Bi(0001) on a K-terminated cubic perovskite-structured KMgF3(001) substrate / r²SCAN+rVV10 (remark: this method failed a lab check: a work of adhesion's change between two substrates) / work of separation 0.17 J/m² / work of adhesion (at most twice the metal's surface energy) 0.17 J/m²